m-zirconium oxide, interstitial N, N↑ − N↓ equivalent to 1 μB at q = -2 and 0 μB at q = -3 by DD-r²SCAN (remark: one charge is never the lowest (negative U); such values missed their lab check) => E_rel (q = -2, from the q = -3 geometry) 1.81 eV, Huang–Rhys factor S for relaxation in charge state -2 from the geometry of charge state -3 63, effective phonon frequency ħΩ for charge state -2 in the -2/-3 configuration coordinate diagram 26 meV, E_rel (q = -3, from the q = -2 geometry) 1.74 eV, Huang–Rhys factor S for relaxation in charge state -3 from the geometry of charge state -2 58, effective phonon frequency ħΩ for charge state -3 in the -2/-3 configuration coordinate diagram 27 meV